Calculated properties

1. free-standing α-Al2O3(0001) thin film (corundum, R-3c, 7 cation layers), indexed on a 4.8 × 4.8 × 13.0 Å cell, 2×2 cell, bare, doped with 2 N for O and 1 O vacancy per 78 Å² cell, dopants in the middle layers: LDA on r2SCAN+rVV10 geometries (remark: not checked against measurements) energy of solution of nitrogen from NH3, releasing H2O 4.682 eV per N, magnitude of the change in the vacuum-level step ΔE_vac due to doping 0.01 eV
2. free-standing (-111) slab of monoclinic (P21/c) Hf0.5Zr0.5O2 with 6 cation layers, Hf and Zr in alternate planes, with 2 H2O taken up on each face, doped with 2 N for O and 1 O vacancy per 44 Å² cell, dopants in the middle layers: LDA on r2SCAN+rVV10 geometries (remark: not checked against measurements) energy of solution of nitrogen from NH3, releasing H2O 3.169 eV per N